DFT results

| compound | symmetry | theory | lanthanum 5d occupation number per atom | lanthanum 4f occupation number per atom | occupied La 4f band center relative to the Fermi level [eV] | bismuth 6s occupation number per atom | occupied Bi 6s band center relative to the Fermi level [eV] | bismuth 6p occupation number per atom |
|---|---|---|---|---|---|---|---|---|
| LaMg2Bi2 | Cmcm, orthorhombic | r²SCAN+rVV10 | 2.3 | 0.2 | -1.59 | 1.7 | -11.09 | 3.7 |